Formula & Space group & Functional & Result \\
\hline
orthorhombic ScPd2Au & Pmmn & r²SCAN & quadrupole coupling size (Pd) 49.8 MHz; highest NQR line (Pd) 14.8 MHz \\
tetragonal YPd15In4 & P4/mmm & r²SCAN & mean interband ε2 from 800 to 2500 nm 33 \\
Sc6Zr2Ag & P-62m & r²SCAN & net moment 0.15 μB/atom \\
triclinic C8H8N2O3 & P-1 & r²SCAN+rVV10 & electron mass (at 26° from [1−10]) 3.8 m_e; electron mass (at 12° from [110]) 7.5 m_e; electron mass (at 7° from the normal to the ab plane) 27 m_e \\